Simulation summary

interface between indium(101) and cadmium fluoride (111) | r²SCAN+rVV10 with HSE06 band edges | Schottky barrier height for electrons: 0.11 eV
largely disordered Al₃Pt on top of a-ZrO₂, with 7 O/nm² at the interface | r2SCAN (remark: a learned potential made the glass; this method failed its lab check) | effective gate work function φm,eff: 3.393 eV